Simulation summary

Task: estimate the rev-vdW-DF2 result for an ordered monolayer of the carboxylic acid C13H26O2 (R-COOH → RCOO* + ½ H2, R = dodecyl) on pristine Cu(100) (remark: this kind of calculation missed its lab check).
Answer: optimal packing density among 3.94, 4.51 and 5.26 (lowest energy per molecule) 4.51 molecules/nm²